DFT results

Mo (Im-3m), cleavage through a sheet of interstitial H in the (110) plane, 3.56 H per nm² or 1 per 4 primitive cells of the plane, neutral cell, cut between atomic planes 2.23 Å apart by PBEsol on rescaled r2SCAN geometries (remark: not checked against measurements) -> rigid ΔW_sep per H atom (doped minus pure crystal) -1.06 eV, σ_max of the rigid traction–separation curve (estimated at the r²SCAN peak position) 37.4 GPa, relative change in peak traction compared with the pure crystal, estimated at the r2SCAN peak opening -7.5 %
Al (Fm-3m), cleavage through a sheet of interstitial H in the (111) plane, 1.61 H per nm² or 1 per 9 primitive cells of the plane, neutral cell, cut between atomic planes 2.30 Å apart by r²SCAN (remark: not checked against measurements) -> rigid ΔW_sep per H atom (doped minus pure crystal) -0.52 eV, maximum traction under rigid separation 12.6 GPa, relative shift of the maximum traction from the pure-crystal value -7.9 %
Co (P6₃/mmc), cleavage along a (0001) plane decorated with H interstitials, H coverage of the plane 38.25 atoms nm⁻² or 2 per primitive 1×1 cell, no net cell charge, cleavage through a 1.98 Å interlayer gap by r2SCAN on rescaled PBEsol geometries (remark: not checked against measurements) -> rigid ΔW_sep per H atom (doped minus pure crystal) -0.22 eV, critical cleavage stress σc for rigid separation, estimated at the PBEsol peak-stress opening 30.1 GPa, relative change in maximum cleavage stress compared with the pristine crystal, estimated at the PBEsol peak-stress separation -13.6 %
Ge (Fd-3m), cleavage along a (111) plane decorated with H interstitials, H coverage of the plane 14.31 atoms nm⁻² or 2 per primitive 1×1 cell, no net cell charge, cleavage through a 2.46 Å interlayer gap by r²SCAN (remark: not checked against measurements; the guests by themselves already part the crystal) -> rigid ΔW_sep per H atom (doped minus pure crystal) -1.06 eV, maximum traction under rigid separation 0.25 GPa, relative shift of the maximum traction from the pure-crystal value -98.5 %
Si (Fd-3m), cleavage along a (111) plane decorated with H interstitials, H areal density 1.95 nm⁻², i.e. 1 per 4 in-plane primitive cells, uncharged cell, interlayer spacing 2.36 Å at the cut by r²SCAN (remark: not checked against measurements; may be of another magnetic state) -> rigid ΔW_sep per H atom (doped minus pure crystal) -2.24 eV, maximum traction under rigid separation 17.5 GPa, relative shift of the maximum traction from the pure-crystal value -21.5 %
Ru (P6₃/mmc), cleavage along a (0001) plane decorated with H interstitials, H coverage of the plane 15.79 atoms nm⁻² or 1 per primitive 1×1 cell, no net cell charge, cleavage through a 2.13 Å interlayer gap by r2SCAN+rVV10 on r2SCAN geometries (remark: not checked against measurements) -> rigid ΔW_sep per H atom (doped minus pure crystal) -0.88 eV, σ_max of the rigid traction–separation curve (estimated at the r²SCAN peak position) 32.0 GPa, relative change in peak traction compared with the pure crystal, estimated at the r2SCAN peak opening -22.1 %